Simulation summary

Ag2MgGeSe4 (I-4), B on Ge's site by r2SCAN+rVV10, against HSE06's band edges => E$_{C}$ − E$_{D}$ 1.50 eV, acceptor level above the VBM 0.12 eV, depth ΔE of the deepest defect level from the closer of E$_{c}$ and E$_{v}$ 0.12 eV